Calculated properties

| crystal | system | functional | remark | isotropic ⁶⁹Ga hyperfine coupling [MHz] | principal ⁶⁹Ga hyperfine value (smallest in size) [MHz] | principal ⁶⁹Ga hyperfine value (middle in size) [MHz] | principal ⁶⁹Ga hyperfine value (largest in size) [MHz] |
|---|---|---|---|---|---|---|---|
| amorphous GaZnO_x (Ga/Zn = 5/1) | Ga atom (neighbours O at 1.85, 1.91 and 1.92 Å; nearest metal Zn at 2.86 Å; 1.73 Å from the defect) with the most spin in its sphere at an O vacancy with two H 2.3 and 2.4 Å away (charge +1; as H2; the missing O was bonded to 3 Ga; the metals nearest to the vacant site are Ga at 1.7 Å, Ga at 2.6 Å, Ga at 2.8 Å, Ga at 2.9 Å and Ga at 3.4 Å) | r²SCAN | not checked against measurements; a learned potential made the glass; this method's Ga and In couplings were 30 to 70% too small in two measured radicals; the isotropic part lacks core polarization; this form is never the stable one in HSE06 | 4039 | 3955 | 3956 | 4207 |
| a-InGaZnO (In:Ga:Zn = 2:3:1) | Ga atom (neighbours O at 1.80, 1.84, 1.87 and 1.90 Å; nearest metal In at 3.04 Å; 4.0 Å from the defect) at an O vacancy with one H 2.3 Å away (charge 0; as H on metal; the missing O was bonded to 2 In and 1 Ga; the metals nearest to the vacant site are Ga at 1.6 Å, In at 1.9 Å, In at 3.3 Å, In at 3.4 Å and Ga at 3.6 Å) | HSE06 on r2SCAN geometries | not checked against measurements; a learned potential made the glass; this method's Ga and In couplings were 30 to 70% too small in two measured radicals; the isotropic part lacks core polarization; this form is never the stable one in HSE06 | 40.1 | 38.3 | 38.5 | 43.5 |